First-principles data

compound & case & functional & remark & spring constant along the In–Sb axis for each of the 4 nearest Sb atoms [eV/Å²] \\
\hline
GaSb & In$_{\mathrm{Ga}}$ center, neutral & GGA-PBEsol & the host's gap nearly or wholly closes in this functional & 5.5 \\